Simulation summary

When Nb<sub>5</sub>Ni<sub>2</sub> (space group I4/mmm) is calculated with MACE-MPA-0 (machine-learned potential), the heat of formation is -0.12 eV/atom. When As<sub>3</sub>N<sub>5</sub> (space group C2/c) is calculated with vdW-DF-C09 (remark: doubtful: it includes the strain energy of another functional's geometry), the heat of formation is 0.87 eV/atom. When AlB3P3As (space group Cm) is calculated with DFT-r2SCAN, the heat of formation is -0.20 eV/atom. When Zn<sub>2</sub>SeO (space group P-4m2) is calculated with LAK, the heat of formation is -1.21 eV/atom. When LaCu<sub>2</sub>Ga<sub>2</sub> (space group P4/nmm) is calculated with vdW-DF2 (remark: doubtful: it includes the strain energy of another functional's geometry), the heat of formation is -0.30 eV/atom. When MnFe5Co6 (space group Cmmm) is calculated with SevenNet-0 (machine-learned potential) (remark: doubtful: it relaxed to a cell whose proportions differ from the given one's by over 8%), the heat of formation is -0.05 eV/atom. When FeCu<sub>3</sub>Ni<sub>3</sub> (space group I4mm) is calculated with PET-OMat-S (machine-learned potential), the heat of formation is 0.03 eV/atom. We ran vdW-DF3-opt1 on Ti<sub>4</sub>PbSn (space group P-6m2) and found that its heat of formation is -0.21 eV/atom.